First-principles data

DFT-PBEsol run on Hf2FePtSb2 [I-42d], (110) surface, 6.6 Å film finished: largest spin moment on one atom = 1.140 μB
DFT-PBEsol run on Cr5KSe8 [No. 12], neutral selenium vacancy (site 4 of 4), 28-atom supercell, referenced to the pure elements (remark: doubtful: it relaxed to a cell whose proportions differ from the given one's by over 8%) finished: defect formation energy = 2.57 eV
GW (G0W0 from r²SCAN) run on ZrMgK2S4 [No. 10] finished: calculated band gap = 2.71 eV
DFT-PBEsol run on K2RbH2F [No. 139], (110) face, 11.2 Å thin film finished: surface energy = 0.15 J/m²
r²SCAN+rVV10 run on full-Heusler FeCo2Si, zinc-for-cobalt substitution, 1/16 substitution finished: density of states within about 0.4 eV of the Fermi level = 0.410 states/eV per atom, spin polarisation near the Fermi level = -33.36 %, net spin moment of the cell = 46.63 μB, largest spin moment on one atom = 3.146 μB
DFT-PBEsol run on Mo3W2Ta3 [No. 71] (remark: without LO-TO splitting) finished: top optical phonon = 250 cm⁻¹
vdW-DF3-opt1 run on ScY4La4 [No. 139], (100) face, 10.6 Å thin film finished: density of states within about 0.2 eV of the Fermi level = 1.887 states/eV per atom
HSE12s+SOC run on Ga3InN2As2 [No. 160], (11-20) face, 7.2 Å thin film finished: calculated band gap = 1.05 eV
LDA+U run on rhombohedral BiFeO3 [R3c] finished: largest spin moment on one atom = 4.122 μB [experiment: ordered moment 3.8 μB (for Fe, approximate)]
r²SCAN+SOC run on AgTi2Zr3 [No. 123] finished: density of states within about 0.2 eV of the Fermi level = 1.104 states/eV per atom
DFT-PBEsol run on SrCoNiP2 [I-4m2], neutral P-on-Ni antisite, 25-atom cell finished: density of states within about 0.4 eV of the Fermi level = 0.675 states/eV per atom, net spin moment of the cell = 0.000 μB, largest spin moment on one atom = 0.000 μB
DFT-PBEsol run on Nb5Ta8 [No. 2], neutral niobium on the tantalum site (site 4 of 4), simulation box of 26 atoms finished: density of states within about 0.4 eV of the Fermi level = 1.303 states/eV per atom
DFT-PBEsol run on Au4CsRbAs2 [No. 22] (remark: doubtful) finished: refractive index at 589 nm = 2.797
MACE-MPA-0 (machine-learned potential) run on RhIr3Y2 [No. 166] finished: shear modulus (Hill average) = 67.12 GPa, Young's modulus (Hill average) = 179.5 GPa, elastic constant C11 = 282.5 GPa, elastic constant C12 = 144.4 GPa, elastic constant C13 = 130.5 GPa, elastic constant C33 = 274.7 GPa
hybrid DFT (HSE06) run on Co2RhSc3 [No. 123] finished: calculated band gap = 0.00 eV
DFT-PBEsol run on GaIn6Te4Se3 [No. 8], chlorine-for-selenium substitution (site 3 of 3), 1/9 substitution finished: density of states within about 0.4 eV of the Fermi level = 0.430 states/eV per atom
AM05 run on Ba4HfZrO8 [Cmmm] (remark: doubtful: it includes the strain energy of another functional's geometry) finished: energy of mixing from Ba2ZrO4 and Ba2HfO4 in the I4/mmm structure = -0.112 meV/atom
OFR2 run on Zn2Ni3Ba [No. 191], gallium-for-zinc substitution, 25% Ga substitution finished: density of states within about 0.4 eV of the Fermi level = 0.510 states/eV per atom
DFT (r2SCAN) run on FeNi4 [R-3m], Co substituting for Ni (next to 3 Fe and 9 Ni), 1 in 28 finished: lattice constant a = 2.479 Å, lattice constant c = 30.41 Å, mean distance from the doped site to its 12 nearest neighbours = 2.482 Å, change in volume per atom = 0.074 %
GW (G0W0 from r²SCAN) run on CsTlTe [P3m1], Hg substituting for Tl, 1 in 9 finished: calculated gap between filled and empty levels = 0.985 eV
DFT-PBEsol run on Ca3Ni7SiGe [R3m] finished: bulk modulus = 110 GPa
hybrid DFT (HSE06) run on pseudo-hollandite Cr5TlS8, neutral chromium vacancy (site 2 of 3), 28-atom supercell, referenced to the pure elements (remark: not the ground state; doubtful: it includes the strain energy of another functional's geometry) finished: defect formation energy = 5.15 eV
DFT-PBEsol run on Y3As2PO12 [No. 21] (remark: doubtful) finished: hole mass (harmonic mean over directions) = 5.557 m_e
DFT (LDA) run on CuCaO2 [No. 63], neutral copper vacancy, 32-atom supercell, referenced to the pure elements (remark: doubtful: it includes the strain energy of another functional's geometry) finished: defect formation energy = 1.25 eV